First-principles data

We ran r²SCAN on a sulfur–antimony defect pair (SSi–SbSi) in Si (elemental silicon) (total magnetic moment 0 μB for q = +1 and 1 μB for q = 0) (remark: it has rearranged away from the named sites; depends on the cell's size; such values missed their lab check) and found that its full width at half maximum of the emission band at 0 K for hole capture at charge 0 is 0.07 eV.
We ran DD-r²SCAN on interstitial tungsten (Wᵢ) in α-aluminum(III) oxide (R3̄c, rhombohedral) (total magnetic moment 1 μB for q = -1 and 0 μB for q = -2) (remark: one charge is never the lowest (negative U); such values missed their lab check) and found that its 0 K emission peak width (FWHM) for capture of a CBM electron by the -1 charge state is 0.69 eV and its full width at half maximum of the emission band at 0 K for hole capture at charge -2 is 0.70 eV.